Q: What does DFT-PBEsol give for orthorhombic NbWAu8 (No. 65)?
A: The θD from the mean sound velocity is 208.4 K.

Q: What does SevenNet-l3i5 (machine-learned potential) give for SnHfO3 (R3m)?
A: The θD from the mean sound velocity is 345.3 K.

Q: What does DFT-PBEsol give for tetragonal Au2AgZn (No. 123)?
A: The θD from the mean sound velocity is 174.3 K.

Q: What does DFT-PBEsol give for orthorhombic Hf2ZrTaN4 (No. 25)?
A: The θD from the mean sound velocity is 540.5 K.

Task: estimate the DFT-PBEsol result for hexagonal VS (No. 187).
Answer: θD from the mean sound velocity 697.5 K

Q: What does SevenNet-l3i5 (machine-learned potential) give for monoclinic LuSbO4 (No. 15)?
A: The θD from the mean sound velocity is 439.0 K.

Q: What does DFT-PBEsol give for ZrWMo2 (Fm-3m)?
A: The θD from the mean sound velocity is 346.9 K.

Task: estimate the DFT-PBEsol result for tetragonal Be2AgGaSe4 (No. 121).
Answer: θD from the mean sound velocity 298.0 K

Q: What does DFT-r2SCAN give for orthorhombic HfSnO4 (No. 47)?
A: The θD from the mean sound velocity is 517.9 K.

Q: What does DFT-PBEsol give for rhombohedral Mg2TiSnO6 (No. 146)?
A: The θD from the mean sound velocity is 611.2 K.

Task: estimate the DFT-PBEsol result for tetragonal Rb3KS2 (No. 115).
Answer: θD from the mean sound velocity 174.2 K

Q: What does DFT-PBEsol give for tetragonal MgTiCuIn (No. 99)?
A: The θD from the mean sound velocity is 340.4 K.

Q: What does DFT-r2SCAN give for monoclinic CaLaZnTaO6 (No. 8)?
A: The θD from the mean sound velocity is 421.2 K.

Task: estimate the HISS result for monoclinic Ag2Sc2SSe3 (No. 5).
Answer: θD from the mean sound velocity 170.3 K

Q: What does DFT-PBEsol give for rhombohedral Sc2InN (No. 166)?
A: The θD from the mean sound velocity is 463.0 K.

Task: estimate the DFT-PBEsol result for Mg5S2Se2Te (R3m).
Answer: θD from the mean sound velocity 250.6 K